First-principles data

amorphous In-Ga-Zn oxide (In:Ga:Zn = 1:3:6), O atom (bonded to 2 Ga and 1 Zn; 3.42 Å from the defect) at interstitial H (charge +1; as a hydroxyl; nearest metals Zn at 2.3 Å, Zn at 2.4 Å, Zn at 2.8 Å, Zn at 2.9 Å and In at 2.9 Å) by HSE06 on r2SCAN geometries (remark: such values missed their lab check; a learned potential made the glass) → electric quadrupole coupling constant C_Q of the O-17 nucleus 5.91 MHz
beta-silicon nitride (P63/m, #176), Hg_Si, charge -3, spin 1/2, about Cs symmetry, nucleus: N with 3 Si at 1.72 to 1.77 Å, 3.09 Å from the atom with the most spin, mean of 2 alike by DD-PBE0 on HSE06 geometries (remark: this charge is never the stable one) → isotropic hyperfine parameter A_iso of ¹⁴N 2.69 MHz, ¹⁴N anisotropic hyperfine constant b (A∥ = a + 2b) 0.88 MHz, CQ(¹⁴N) -2.33 MHz, site spin magnetisation (Voronoi-cell integration) 0.022 electrons